First-principles data

r²SCAN with HSE06 band edges predicts that calcium incorporated on the zirconium sublattice (CaZr) in ordered Hf$_{0.5}$Zr$_{0.5}$O$_{2}$ (P2$_{1}$) (ordered alloy, under the most favorable growth conditions for the defect, Δμ_Ca = -5.74 eV and Δμ_Zr = -9.04 eV relative to the elemental phases) (remark: not checked against measurements) has a formation energy with Fermi level at valence band top (charge 0) of 3.55 eV, a formation energy with Fermi level at valence band top (charge -2) of 5.43 eV and a formation energy with Fermi level in mid gap of -0.28 eV.

r²SCAN with HSE06 band edges gives Ag on Be's site in wurtzite BeO (P63mc) (in the growth that favours it most, with chemical potentials relative to the elements of 0 eV for Ag and -4.85 eV for Be) (remark: not converged with the cell's size; not checked against measurements) a formation energy with Fermi level at valence band top (charge +2) of 2.10 eV, a formation energy with Fermi level at valence band top (charge +1) of 2.83 eV, a formation energy with Fermi level at valence band top (charge 0) of 4.81 eV, a formation energy with Fermi level at valence band top (charge -1) of 7.96 eV, a formation energy with Fermi level at valence band top (charge -2) of 17.22 eV and a formation energy with Fermi level in mid gap of 3.18 eV.

r²SCAN with HSE06 band edges + a polaron self-interaction correction predicts that bismuth incorporated on the magnesium sublattice (BiMg) in ordered Mg$_{0.25}$Zn$_{0.75}$Se (P$\bar{4}$3m) (ordered alloy, under the most favorable growth conditions for the defect, Δμ_Bi = 0 eV and Δμ_Mg = -2.23 eV relative to the elemental phases) (remark: not checked against measurements) has a formation energy with Fermi level at valence band top (charge 0) of 1.82 eV.

DFT-HSE06 gives palladium incorporated on the boron sublattice (PdB) in cubic BN (Δμ$_{i}$ = 0 for all elements, relative to the elemental phases) (remark: a hybrid suits this metal reservoir poorly; not checked against measurements) a formation energy with Fermi level at valence band top (charge -2) of 19.58 eV and a formation energy with Fermi level at valence band top (charge -3) of 25.14 eV.

r²SCAN with HSE06 band edges predicts that nitrogen incorporated on the phosphorus sublattice (NP) in ordered In$_{0.25}$Al$_{0.75}$P (P$\bar{4}$3m) (ordered alloy, under the most favorable growth conditions for the defect, Δμ_N = -1.76 eV and Δμ_P = 0 eV relative to the elemental phases) (remark: not checked against measurements) has a formation energy with Fermi level at valence band top (charge 0) of 2.08 eV, a formation energy with Fermi level at valence band top (charge -2) of 7.53 eV and a formation energy with Fermi level in mid gap of 2.08 eV.

r²SCAN with HSE06 band edges + a polaron self-interaction correction gives substitutional potassium on the zinc site in cubic zinc monoselenide (in the growth that favours it most, with chemical potentials relative to the elements of -2.18 eV for K and -1.56 eV for Zn) (remark: not converged with the cell's size; not checked against measurements) a formation energy with Fermi level at valence band top (charge 0) of 2.38 eV.

r²SCAN with HSE06 band edges predicts that boron incorporated on the oxygen sublattice (BO) in ZrSiO$_{4}$ (I4$_{1}$/amd) (under the most favourable growth conditions for the dopant, Δμ_B = -0.16 eV and Δμ_O = -4.3 eV relative to the elemental phases) (remark: not checked against measurements) has a formation energy with Fermi level at valence band top (charge -3) of 21.04 eV and a formation energy with Fermi level in mid gap of 3.22 eV.

r²SCAN with HSE06 band edges gives lithium incorporated on the scandium sublattice (LiSc) in ordered Sc$_{0.125}$Al$_{0.875}$N (Cm) (ordered alloy, under the most favorable growth conditions for the defect, Δμ_Li = -0.56 eV and Δμ_Sc = -3.33 eV relative to the elemental phases) (remark: the host itself is unstable; the chemical potentials are unsure; not checked against measurements) a formation energy with Fermi level at valence band top (charge +3) of 2.19 eV, a formation energy with Fermi level at valence band top (charge +2) of 2.55 eV, a formation energy with Fermi level at valence band top (charge +1) of 3.42 eV, a formation energy with Fermi level at valence band top (charge 0) of 3.14 eV, a formation energy with Fermi level at valence band top (charge -2) of 6.82 eV and a formation energy with Fermi level in mid gap of 1.47 eV.

r²SCAN with HSE06 band edges gives barium incorporated on the indium sublattice (BaIn) in ZnInGaO$_{4}$ (R3m) (under the most favourable growth conditions for the dopant, Δμ_Ba = -5.24 eV and Δμ_In = -2.98 eV relative to the elemental phases) (remark: not converged with the cell's size; not checked against measurements) a formation energy with Fermi level at valence band top (charge +1) of 3.27 eV.

DFT-HSE06 predicts that carbon incorporated on the aluminum sublattice (CAl) in ordered Ga$_{0.125}$Al$_{0.875}$N (Cm) (ordered alloy, 4b site with 4 N nearest neighbors at an average distance of 1.89 Å, chemical potentials set to those of the pure elements) (remark: not checked against measurements) has a formation energy with Fermi level at valence band top (charge -3) of 22.05 eV.

r²SCAN+rVV10 with HSE06 band edges gives barium incorporated on the lead sublattice (BaPb) in rock-salt PbSe (under the most favourable growth conditions for the dopant, Δμ_Ba = -3.44 eV and Δμ_Pb = 0 eV relative to the elemental phases) (remark: not checked against measurements) a formation energy with Fermi level at valence band top (charge 0) of 0.17 eV and a formation energy with Fermi level in mid gap of 0.17 eV.

DFT-HSE06 gives interstitial cobalt (Co$_{\mathrm{i}}$) in Si$_{2}$CN$_{4}$ (Aea2) (Δμ$_{i}$ = 0 for all elements, relative to the elemental phases) (remark: a lower state may be missing; a hybrid suits this metal reservoir poorly; not checked against measurements) a formation energy with Fermi level at valence band top (charge -2) of 10.66 eV and a formation energy with Fermi level at valence band top (charge -3) of 16.14 eV.

r²SCAN with HSE06 band edges predicts that ruthenium incorporated on the aluminum sublattice (RuAl) in ordered In$_{0.5}$Al$_{0.5}$P (P$\bar{4}$m2) (under the most favourable growth conditions for the dopant, Δμ_Ru = -0.72 eV and Δμ_Al = -0.82 eV relative to the elemental phases) (remark: not checked against measurements) has a formation energy with Fermi level at valence band top (charge +3) of 2.13 eV, a formation energy with Fermi level at valence band top (charge +2) of 1.58 eV, a formation energy with Fermi level at valence band top (charge +1) of 1.49 eV, a formation energy with Fermi level at valence band top (charge 0) of 2.38 eV, a formation energy with Fermi level at valence band top (charge -1) of 3.83 eV and a formation energy with Fermi level at valence band top (charge -2) of 6.00 eV.

r²SCAN+rVV10 with HSE06 band edges gives interstitial O in Al2SbAs (P-4m2) (an ordered alloy, in the growth that favours it most, with chemical potentials relative to the elements of -5.29 eV for O) (remark: not converged with the cell's size; a lower state may be missing; not checked against measurements) a formation energy with Fermi level at valence band top (charge 0) of 2.97 eV.

r²SCAN+rVV10 with HSE06 band edges predicts that interstitial Au in BiSbTe3 (P2/m) (an ordered alloy, with chemical potentials relative to the elements of 0 eV for Au) (remark: an unsure finite-size correction; a lower state may be missing; not checked against measurements) has a formation energy with Fermi level at valence band top (charge +1) of 0.51 eV and a formation energy with Fermi level in mid gap of 0.82 eV.

DFT-HSE06 predicts that interstitial molybdenum (Mo$_{\mathrm{i}}$) in rhombohedral BaTiO$_{3}$ (Δμ$_{i}$ = 0 for all elements, relative to the elemental phases) (remark: a lower state may be missing; a hybrid suits this metal reservoir poorly; not checked against measurements) has a formation energy with Fermi level at valence band top (charge +2) of 0.21 eV, a formation energy with Fermi level at valence band top (charge +1) of 3.37 eV and a formation energy with Fermi level at valence band top (charge -1) of 10.77 eV.

r²SCAN+rVV10 with HSE06 band edges gives silicon incorporated on the tellurium sublattice (SiTe) in tellurobismuthite (Bi$_{2}$Te$_{3}$) (at the 6c position surrounded by 3 Bi and 2 Te atoms at 3.36 Å on average, optimal growth conditions for incorporation there, with Si and Te chemical potentials of 0 and -0.45 eV referenced to the pure elements) (remark: not checked against measurements) a formation energy with Fermi level at valence band top (charge -2) of 2.86 eV and a formation energy with Fermi level in mid gap of 2.02 eV.

r²SCAN with HSE06 band edges predicts that interstitial copper (Cu$_{\mathrm{i}}$) in luzonite Ga$_{0.75}$Al$_{0.25}$As (ordered alloy, at the chemical-potential limit that minimizes the defect formation energy, μ_Cu = 0 eV referenced to the element) (remark: a lower state may be missing; not checked against measurements) has a formation energy with Fermi level at valence band top (charge +1) of 0.79 eV and a formation energy with Fermi level in mid gap of 1.62 eV.

r²SCAN with HSE06 band edges gives As on C's site in B4C (Cm) (on the 2a site with 6 B neighbours at a mean 1.74 Å, in the growth that favours it most, with chemical potentials relative to the elements of -0.51 eV for As and 0 eV for C) (remark: not converged with the cell's size; not checked against measurements) a formation energy with Fermi level at valence band top (charge -2) of 11.91 eV.

r²SCAN+rVV10 with HSE06 band edges gives interstitial Ar in alpha-MoO3 (Pnma) (in the growth that favours it most, with chemical potentials relative to the elements of 0 eV for Ar) (remark: a lower state may be missing; not converged with the cell's size; not checked against measurements) a formation energy with Fermi level at valence band top (charge +2) of 0.48 eV, a formation energy with Fermi level at valence band top (charge +1) of 2.34 eV, a formation energy with Fermi level at valence band top (charge 0) of 3.45 eV and a formation energy with Fermi level in mid gap of 3.45 eV.

DFT-HSE06 predicts that interstitial Mo in rutile TiO2 (P42/mnm) (with the pure elements as reservoirs) (remark: a lower state may be missing; a hybrid suits this metal reservoir poorly; not checked against measurements) has a formation energy with Fermi level at valence band top (charge +3) of -6.46 eV, a formation energy with Fermi level at valence band top (charge +2) of -3.67 eV, a formation energy with Fermi level at valence band top (charge +1) of -0.69 eV and a formation energy with Fermi level at valence band top (charge 0) of 2.38 eV.

r²SCAN with HSE06 band edges predicts that interstitial carbon (C$_{\mathrm{i}}$) in ordered Mg$_{0.125}$Zn$_{0.875}$Se (F$\bar{4}$3m) (ordered alloy, at the chemical-potential limit that minimizes the defect formation energy, μ_C = 0 eV referenced to the element) (remark: a lower state may be missing; an unsure finite-size correction; not checked against measurements) has a formation energy with Fermi level at valence band top (charge +4) of 4.16 eV.

r²SCAN with HSE06 band edges predicts that cadmium incorporated on the aluminum sublattice (CdAl) in ordered Ga$_{0.25}$Al$_{0.75}$P (P$\bar{4}$3m) (ordered alloy, under the most favorable growth conditions for the defect, Δμ_Cd = -0.07 eV and Δμ_Al = -1.23 eV relative to the elemental phases) (remark: the defect may not keep this charge in a larger cell; not checked against measurements) has a formation energy with Fermi level at valence band top (charge +2) of 2.14 eV and a formation energy with Fermi level at valence band top (charge +1) of 1.67 eV.

r²SCAN+rVV10 with HSE06 band edges gives interstitial silicon (Si$_{\mathrm{i}}$) in antimonselite (Sb$_{2}$Se$_{3}$) (dopant-favourable growth limit, μ_Si − μ_Si(elemental) = -0.54 eV) (remark: a lower state may be missing; not checked against measurements) a formation energy with Fermi level at valence band top (charge +4) of -1.68 eV, a formation energy with Fermi level at valence band top (charge +3) of -0.98 eV, a formation energy with Fermi level at valence band top (charge +2) of -0.81 eV, a formation energy with Fermi level at valence band top (charge 0) of 1.84 eV and a formation energy with Fermi level in mid gap of 0.61 eV.